Calculated properties

C$_{30}$H$_{34}$Co$_2$N$_4$O$_8$ (P-1) by r2SCAN+rVV10 → B$_0$ 18 GPa
BaAg$_2$ZnF$_6$ (P2$_1$/c) by r2SCAN → Bader partial charge averaged over Ag sites 0.76 e, Bader partial charge averaged over Ba sites 1.70 e, Bader partial charge averaged over Zn sites 1.52 e, Bader partial charge averaged over F sites -0.79 e
LiBeN$_2$H$_5$F$_4$ (Pna2$_1$) by r2SCAN → stiffness matrix element C$_{44}$ 20.8 GPa, stiffness matrix element C$_{55}$ 13.6 GPa, stiffness matrix element C$_{66}$ 20.5 GPa
TmScO$_2$Te (P2$_1$/m) by r2SCAN → average QTAIM atomic volume of Tm 13.6 Å^3, average QTAIM atomic volume of Sc 9.8 Å^3, average QTAIM atomic volume of O 13.2 Å^3, average QTAIM atomic volume of Te 41.1 Å^3
C$_{15}$H$_{12}$BrNO$_2$S (P-1) by HSE06 → computed minimum direct band gap 2.97 eV, computed SOC-corrected band gap 2.96 eV
Pr3SiN3Se2 (R-3) by r2SCAN (remark: 4f levels left out) → energy above the hull (EAH) 0.0 meV atom⁻¹, volumetric mass density 5.83 g/cm³; vs observed: Pr3SiN3Se2 (trigonal): density = 6.047 g/cm³ (X-ray density)
NbMnGa (Imma) by r2SCAN → volume 15.2 Å³ per atom
CsPb$_2$MnBr$_8$ (P-1) by r2SCAN+U+rVV10 → computed E$_g$ 0.00 eV
Mn$_3$FeSn$_2$(PO$_4$)$_6$ (P1) by r2SCAN+U → main component V$_{zz}$ of the EFG tensor at Fe 2.94 ×10²¹ V/m², (V$_{xx}$ − V$_{yy}$)/V$_{zz}$ at the Fe site 0.09
MnFeF$_4$ (P2$_1$/c) by r2SCAN+U → Bader partial charge averaged over Mn sites 1.66 e, Bader partial charge averaged over Fe sites 1.61 e, Bader partial charge averaged over F sites -0.82 e
ScZrN (P3m1) by r2SCAN → saturation magnetisation μ_0M_s 0.060 T, spin polarization P at the Fermi energy 73 %
CCl$_3$F (Pbca) by r2SCAN+rVV10 → volume 21.2 Å³ per atom
C$_{14}$H$_{12}$Br$_2$N$_2$Pb (C2/c) by r2SCAN+rVV10 → electron effective mass for density of states calculations 13 mₑ, 300 K effective density of conduction-band states N$_C$ 1.1e+21 per cm³, spacing of the two lowest CBs 0.00 eV, hole effective mass 3.0 mₑ, valence band DOS mass 2.4 mₑ, effective density of states in the valence band at 300 K 9.5e+19 per cm³
Sc$_3$RhAl$_3$Sn$_2$ (P-62m) by r2SCAN → Im ε$_{inter}$ at ħω = 0.5 eV 14, Im ε$_{inter}$ at ħω = 0.75 eV 14, Im ε$_{inter}$ at ħω = 1 eV 22, Im ε$_{inter}$ at ħω = 1.25 eV 19, Im ε$_{inter}$ at ħω = 1.5 eV 21, Im ε$_{inter}$ at ħω = 2 eV 17
NdNi5Sn (P63/mmc) by r2SCAN (remark: 4f levels left out) → DOS at the Fermi level (SOC included) 0.68 per eV per atom
Cs$_2$CeNp$_3$O$_{12}$ (R-3m) by r2SCAN+U → ΔE$_f$ -2.95 eV per atom
Na$_2$PtRh$_2$Se$_6$ (C2/m) by r2SCAN → computed lowest direct bandgap including spin-orbit interaction 1.07 eV
Ti3Nb2Ir (Cmmm), 193Ir Mössbauer spectrum by r2SCAN → isomer shift at Ir nuclei with respect to a metallic Ir absorber 1.62 mm/s
Ba$_2$TaAs$_3$ (Cmcm) by r2SCAN+rVV10 → N_5d(E$_F$) of Ba in states/(eV·Ba atom) 0.30, N_5d(E$_F$) of Ta in states/(eV·Ta atom) 0.68, N_4s(E$_F$) of As in states/(eV·As atom) 0.013, N_4p(E$_F$) of As in states/(eV·As atom) 0.15
Cs$_2$YbP$_2$O$_7$ (Cm) by r2SCAN → energy above the hull (EAH) 28 meV atom⁻¹, cohesive energy of the solid 5.17 eV per atom, volumetric mass density 5.06 g/cm³, formation energy per atom including spin-orbit coupling -2.655 eV per atom
Ti$_5$Zn$_2$Ga$_5$ (C2/m) by r2SCAN → average QTAIM atomic volume of Ti 12.0 Å^3, average QTAIM atomic volume of Zn 15.3 Å^3, average QTAIM atomic volume of Ga 19.2 Å^3
Rb$_4$LiNp$_3$S$_8$ (R-3m) by HSE06 → computed E$_g$ 0.87 eV
Pb$_2$HoAl$_3$O$_8$ (Pn-3m) by r2SCAN → electron effective mass for density of states calculations 1.6 mₑ, 300 K effective density of conduction-band states N$_C$ 5.3e+19 per cm³, spacing of the two lowest CBs 0.00 eV, hole effective mass 3.0 mₑ, valence band DOS mass 6.5 mₑ, effective density of states in the valence band at 300 K 4.2e+20 per cm³
AuGeSi (Amm2) by r2SCAN → main component V$_{zz}$ of the EFG tensor at Ge 11.9 ×10²¹ V/m², (V$_{xx}$ − V$_{yy}$)/V$_{zz}$ at the Ge site 0.23, absolute value of eQV_zz/h at the germanium nucleus 56.4 MHz, highest zero-field quadrupole resonance frequency of the Ge nuclei 9.36 MHz, main component V$_{zz}$ of the EFG tensor at Si 3.37 ×10²¹ V/m², (V$_{xx}$ − V$_{yy}$)/V$_{zz}$ at the Si site 0.10